Simulation summary

Within ωB97M-V/SMD//B3LYP-D4, the second transition state in the aqueous oxidation of the Ge-H bond of Ge(GeH3)F2-H (a cluster model of germanium) by HO2⁻ (3 further explicit waters, etchant at 1 mol/L, multistep oxidation; at this point: H-O forms, Ge-H breaks, O-O breaks and H transfer) (remark: probably too high, as this functional overestimates saddles with a long O-O bond) is found to have a Ge-H Wiberg bond order (bond to the leaving group) of 0.54, an intrinsic atomic orbital charge on the central Ge of 1.22 e and an intrinsic atomic orbital charge on the leaving H of -0.05 e.
Within r2SCAN, O-vacancy defect near the interface of an amorphous ZrO<sub>2</sub> film on amorphous SiO<sub>2</sub> (1.2 Å into the amorphous ZrO2 from interface 1, total charge +2, reaction: H in the O vacancy + H on a nearby anion → the vacancy + H2) (remark: one path at one site in one model; an end point may not be fully relaxed; only H's modes are counted, with one too many at the saddle; not checked against measurements) is found to have a zero-point correction to the forward barrier (with hydrogen) of -0.070 eV, a zero-point correction to the forward barrier (with deuterium) of -0.049 eV, a zero-point correction to the reverse barrier (with hydrogen) of 0.092 eV, a zero-point correction to the reverse barrier (with deuterium) of 0.065 eV, a zero-point correction to the reaction energy (with hydrogen) of -0.162 eV and a zero-point correction to the reaction energy (with deuterium) of -0.114 eV.
Within RPBE, O<sub>2</sub> adsorbed on the clean RuO<sub>2</sub>(110) surface (molecular adsorption, coverage 0.85 nm⁻²) (remark: the slab's magnetism is unchecked) is found to have a shortest bond from adsorbate O to surface Ru of 2.05 Å.
Within HSE06 ΔSCF on r2SCAN+rVV10 geometries, a surface O atom (bonded to H and 2 Al; donating an H bond to O; 2.5 Å below the adsorbate-free surface's top heavy atom) beside intact adsorbed GeCl4 on Al<sub>2</sub>O<sub>3</sub> (amorphous, 7.2 surface OH per nm²) (at a coverage of 0.90/nm²) (remark: its lab check passed, but had no case like this; one small patch, and a learned potential made the glass; the surface is metastable, as it has a lower form; a bond of the surface opens) is found to have a core-level O 1s binding energy (from the vacuum level of the adsorbate-free surface, calibrated to one measured line) of 537.63 eV and a core-level O 1s binding-energy shift (relative to the substrate's own line) of 1.63 eV.
Within optB88-vdW on rev-vdW-DF2 geometries, an ordered monolayer of the thiol C18H38S (R-SH → RS* + ½ H2, R = octadecyl) on bare Ag(111) (3.97 molecules per nm², 2 per cell) (remark: not checked against measurements; without the metal adatoms that real thiolates bind) is found to have a reaction energy per molecule (from the uncoated surface and the gas, negative if favourable) of -2.78 eV.
Within B2GP-PLYP-D3(BJ)//ωB97X-D3(BJ), the gas-phase electron-impact dissociative ionization e + AlCl(OH) → Al(OH)⁺ + Cl + 2e (remark: not checked against measurements) is found to have a thermochemical threshold energy at 0 K of 11.85 eV.
the fifth transition state in the aqueous cleavage of the Si-N bond of Si(NH2)F2-NHSiH3 (a cluster model of silicon nitride) by acid hydrolysis with H3O⁺ (3 further explicit waters, etchant at 1 mol/L, associative path; at this point: Si-N breaks and H transfer) was studied in B3LYP-D4/C-PCM, where its Si-N distance (bond to the leaving group) equals 3.060 Å and its magnitude of the imaginary frequency equals 101 cm-1.
the gas-phase reaction Sn(NMe2)2 → Sn(NMe2) + NMe2 was studied in a collision-limit estimate on CCSD(T)//PBE0-D3(BJ) (remark: not checked against measurements), where its log10 of an upper bound on the high-pressure rate constant in s⁻¹ (200 °C) equals -8.4, its log10 of an upper bound on the high-pressure rate constant in s⁻¹ (300 °C) equals -3.6 and its log10 of an upper bound on the high-pressure rate constant in s⁻¹ (400 °C) equals -0.2.
Within HSE06 ΔSCF on r2SCAN+rVV10 geometries, a surface O atom (bonded to H and Ga, and to Si of the adsorbate; 1.4 Å below the adsorbate-free surface's top heavy atom) beside intact adsorbed SiH3(NMe2) on InGaZnO<sub>4</sub> (amorphous, 6.9 surface OH per nm²) (at a coverage of 0.86/nm²) (remark: its lab check passed, but had no case like this; one small patch, and a learned potential made the glass; the surface is metastable, as it has a lower form; partly dissociated, with a bond stretched by over 18%) is found to have a core-level O 1s binding energy (from the vacuum level of the adsorbate-free surface, calibrated to one measured line) of 537.24 eV and a core-level O 1s binding-energy shift (relative to the substrate's own line) of 2.70 eV.
Within ωB97M-V//ωB97X-D3(BJ), the gas-phase protolysis SiH3CH3 + HCl → SiH3Cl + CH4 is found to have a Eckart tunneling factor at the highest transition state (100 °C) of 1.3, a Eckart tunneling factor at the highest transition state (200 °C) of 1.2, a Eckart tunneling factor at the highest transition state (300 °C) of 1.1 and a Eckart tunneling factor at the highest transition state (400 °C) of 1.1.
the Ge wet-etch step modeled by Ge-Ge cleavage of the GeH<sub>2</sub>(OH)-GeH<sub>3</sub> cluster with HF in water (with 3 extra explicit water molecules and 1 M etchant, via an associative route) was studied in LC-ωPBE-D3(BJ)/SMD//B3LYP-D4 (remark: this method missed its lab check; ωB97M-V's barriers for Ge and SiGe are far above those from measured etch rates), where its Gibbs energy barrier at 25 °C (largest rise from the reactants or any minimum reached first) equals 158.6 kJ/mol and its log10 of the Eyring rate per bond in s⁻¹ (25 °C, 1 mol/L of etchant) equals -15.0.
Within r2SCAN, a Si substitutional on Y in cubic yttrium sesquioxide (Ia-3) (charge +1, on the Y site with 6 O at 2.25 to 2.33 Å, atom: Y with 6 O at 2.20 to 2.68 Å, 4.0 Å from the defect) is found to have a Bader charge of Y (ground state) of 2.19 e and a change in the Bader charge of Y (from the perfect crystal) of -0.01 e.
Within r2SCAN, an excess Al atom in non-crystalline Ru<sub>37</sub>Ta<sub>37</sub>N<sub>26</sub> (seeded in the largest open-volume sites and relaxed, site-averaged) (remark: a learned potential made the glass) is found to have a Bader charge of Al (at the easiest hop's saddle) of 2.07 e, a Bader volume of Al (at the easiest hop's saddle) of 5.6 Å³, a magnetic moment of Al (at the easiest hop's saddle) of 0.0 μB and a distance from Al to its nearest atom (at the easiest hop's saddle) of 1.89 Å.
the cleavage of the Si–O bond by HF in water for the SiF<sub>3</sub>-OSi(OH)<sub>2</sub>F cluster model of SiO<sub>2</sub> (with 3 extra explicit water molecules and 1 M etchant, via an associative route) was studied in ωB97M-V/SMD//B3LYP-D4 (remark: this method missed its lab check), where its electronic energy of the reactant complex relative to the separated reactants equals -42.7 kJ/mol, its electronic energy of the first transition state relative to the separated reactants (Si-F forms and H transfer) equals -40.6 kJ/mol, its electronic energy of the first intermediate relative to the separated reactants (adduct) equals -81.0 kJ/mol, its electronic energy of the second transition state relative to the separated reactants (Si-O forms and H transfer) equals -61.3 kJ/mol, its electronic energy of the second intermediate relative to the separated reactants (adduct) equals -76.3 kJ/mol and its electronic energy of the third transition state relative to the separated reactants (H transfer) equals -70.5 kJ/mol.
Within ωB97M-V/C-PCM//B3LYP-D4, Si–N bond cleavage in the silicon oxynitride cluster model Si(OSiH<sub>3</sub>)(NH<sub>2</sub>)<sub>2</sub>-NHSiH<sub>3</sub> by HF in aqueous solution (with 3 extra explicit water molecules and 1 M etchant, via an associative route) (remark: this method missed its lab check; in ωB97M-V/SMD it lies below a neighboring minimum, so is no barrier from that side) is found to have a Gibbs energy of the third transition state relative to the separated reactants (H transfer, 25 °C) of -16.2 kJ/mol.
the Mo(NH<sub>2</sub>)F<sub>2</sub>(a) + H(a) → Mo(NH<sub>2</sub>)F(a) + HF(a) step on a β-Mo<sub>2</sub>N(001) slab with both Mo and N in the terminating layer was studied in harmonic transition-state theory on r2SCAN+rVV10//rev-vdW-DF2 (remark: the same calculation in rev-vdW-DF2 missed its lab check on barriers), where its log10 of the forward rate constant in s⁻¹ (200 °C, per site at unit coverages) equals -4.9, its log10 of the forward rate constant in s⁻¹ (300 °C, per site at unit coverages) equals -1.7, its log10 of the forward rate constant in s⁻¹ (400 °C, per site at unit coverages) equals 0.5 and its log10 of the backward rate constant in s⁻¹ (300 °C, per site at unit coverages) equals 12.5.